{"compound": "clean Si0.75Ge0.25(001)-(2×1) surface of a layer commensurate with the silicon lattice (−1.0% in-plane strain)", "system": "reaction PH3(g) → PH2* + H* (dissociative adsorption) at the two atoms of one dimer (bare Si and bare Si), slab model with a 2.36 nm² lateral cell", "method": "r²SCAN+rVV10", "remark": "this method missed its lab check on barriers; one random arrangement of the alloy", "activation barrier from the adsorbed state [eV]": 0.88, "apparent barrier referenced to separated reactants [eV]": -0.52, "reverse barrier [eV]": 1.80}
{"compound": "non-crystalline HfO2", "system": "reaction Hf-O + CH3OH → Hf-OCH3 + H-O of one molecule with one Hf-O bond, at one representative 2.17 Å Hf–O bond, attacked Hf coordinated by 7 O, leaving O by 4 Hf at 101°, 106° and 130° to that bond", "method": "rev-vdW-DF2 on r²SCAN+rVV10 geometries", "remark": "barely checked against measurements; a learned potential made the glass; other bonds change too; probably about 0.2 eV too low, to judge by coupled cluster on molecules; the search is unsure in glasses with a metal; the attacked bond doesn't fully break; a higher saddle may lie on the way", "transition-state energy above the molecule's lowest state beside the bond [eV]": 0.95}
{"compound": "Si(110) surface with each topmost Si atom bonded to one H atom", "system": "etch step (*Si)(*SiH)2SiH + NH3(g) → (*Si)(*SiH)SiH(NH2) + *SiH2 (NH3 breaking the Si-Si chain bond), simulation box with 1.25 nm² in-plane area", "method": "r²SCAN+rVV10", "remark": "this method missed its lab check on barriers", "energy barrier from the adsorbed reactants to the transition state [eV]": 1.82, "ΔE‡ measured from the separated reactants [eV]": 1.66, "reverse barrier [eV]": 1.05, "overall activation energy (maximum energy increase from any state to any subsequent state) [eV]": 1.82}
{"compound": "fluorinated β-Ga2O3(010), with 11.6 F per nm²", "system": "ligand transfer F* + AlCl3 → Cl* + AlFCl2, which hands Cl to a top Ga atom (originally bonded to 3 F and 2 O), 1.37 nm² cell", "method": "ωB97M-V//r²SCAN+rVV10", "remark": "r2SCAN+rVV10 missed its lab check on barriers; a higher saddle may lie on the way; the surface is metastable, as it has a lower form", "intrinsic activation energy (relative to the adsorbed reactant) [eV]": 0.73, "energy of the TS referenced to the separated reactants [eV]": -1.74, "energy barrier of the back reaction from the adsorbed products [eV]": 0.84, "max_(i<j) (Ej − Ei) along the reaction path, including desorption [eV]": 1.97}
{"compound": "otherwise hydrogen-covered silicon (001)-(2×1) surface", "system": "reaction SiH2Cl2(g) → SiHCl2* + H* (dissociative adsorption) at the two atoms of one dimer (bare Ge and bare Ge), slab model with a 2.36 nm² lateral cell", "method": "ωB97M-V//r²SCAN+rVV10", "remark": "r2SCAN+rVV10 missed its lab check on barriers", "activation barrier from the adsorbed state [eV]": 0.69, "apparent barrier referenced to separated reactants [eV]": 0.15, "reverse barrier [eV]": 2.19, "overall activation energy, largest rise from any state to a later one [eV]": 0.69}
{"compound": "methylated amorphous SiO2 with 2.8 Si-CH3/nm² and 1.4 OH/nm² (model of SiOCH)", "system": "reaction O-H* + Mo(NtBu)2(NMe2)2 → O-Mo(NtBu)2(NMe2)* + HNMe2 (Mo(NtBu)2(NMe2)2 = bis(tert-butylimido)bis(dimethylamido)molybdenum), 1.45 nm² of surface per supercell", "method": "rev-vdW-DF2//r²SCAN+rVV10", "remark": "r2SCAN+rVV10 missed its lab check on barriers; one patch of a glass that a learned potential made; the slab may have a lower form", "Ea from the adsorbed state [eV]": 0.18, "transition-state energy referenced to the reactants at infinite separation [eV]": -0.78}
{"compound": "NH-covered TiN(111) with one group on every site that the next nitrogen layer would occupy", "system": "reaction N-H* + Hf(NMe2)4 → N-Hf(NMe2)3* + HNMe2 (Hf(NMe2)4 = tetrakis(dimethylamido)hafnium), 0.93 nm² of surface per supercell", "method": "RPBE//r²SCAN+rVV10", "remark": "r2SCAN+rVV10 missed its lab check on barriers; crowded by its periodic images", "Ea from the adsorbed state [eV]": 1.83, "transition-state energy referenced to the reactants at infinite separation [eV]": 2.65}
{"compound": "Ru(0001) with 1 ML of H in fcc hollow sites", "system": "reaction BuSH → SH* + C4H9* (BuSH = butanethiol), 1.01 nm² of surface per supercell", "method": "optB88-vdW//r²SCAN+rVV10", "remark": "r2SCAN+rVV10 missed its lab check on barriers", "Ea from the adsorbed state [eV]": 1.67, "transition-state energy referenced to the reactants at infinite separation [eV]": 0.99}